Calculated properties

| Formula | Functional | Remark | Result |
|---|---|---|---|
| Ge/1T-PtS₂ monolayer (single adatom) | r2SCAN+rVV10 | the program warned about an electronic state | distance to the nearest S atom (at the easiest hop's saddle) 2.42 Å; height above the clean surface's outermost atom (at the easiest hop's saddle) 1.72 Å; Bader charge (at the easiest hop's saddle) 0.69 e; magnitude of its Hirshfeld spin moment (at the easiest hop's saddle) 0.16 μB |
| Pd/1T-ZrS₂ monolayer (single adatom) | r2SCAN+rVV10 | - | distance to the nearest S atom (at the easiest hop's saddle) 2.29 Å; height above the clean surface's outermost atom (at the easiest hop's saddle) 1.07 Å; Bader charge (at the easiest hop's saddle) 0.10 e; magnitude of its Hirshfeld spin moment (at the easiest hop's saddle) 0.00 μB |
| a single Mo adatom on monolayer WS2 under 3% of biaxial tension | r2SCAN+rVV10 | - | distance to the nearest S atom (at the easiest hop's saddle) 2.29 Å; height above the clean surface's outermost atom (at the easiest hop's saddle) 0.87 Å; Bader charge (at the easiest hop's saddle) 0.88 e; magnitude of its Hirshfeld spin moment (at the easiest hop's saddle) 1.70 μB |
| a single Au adatom on monolayer 1T-HfS2 | r2SCAN+rVV10 | may depend on the cell and k-mesh | distance to the nearest S atom (at the easiest hop's saddle) 2.44 Å; height above the clean surface's outermost atom (at the easiest hop's saddle) 1.23 Å; Bader charge (at the easiest hop's saddle) 0.21 e; magnitude of its Hirshfeld spin moment (at the easiest hop's saddle) 0.01 μB |
| Pt adatom on monolayer MoS₂, biaxial tensile strain ε = 1.5%, single-adatom limit | r2SCAN+rVV10 | - | distance to the nearest S atom (at its lowest site) 2.29 Å; height above the clean surface's outermost atom (at its lowest site) 1.19 Å; Bader charge (at its lowest site) 0.09 e; magnitude of its Hirshfeld spin moment (at its lowest site) 0.00 μB |
| P/1T-SnS₂ monolayer (single adatom) | r2SCAN+rVV10 | - | distance to the nearest S atom (at the easiest hop's saddle) 2.01 Å; height above the clean surface's outermost atom (at the easiest hop's saddle) 1.60 Å; Bader charge (at the easiest hop's saddle) 0.51 e; magnitude of its Hirshfeld spin moment (at the easiest hop's saddle) 0.60 μB |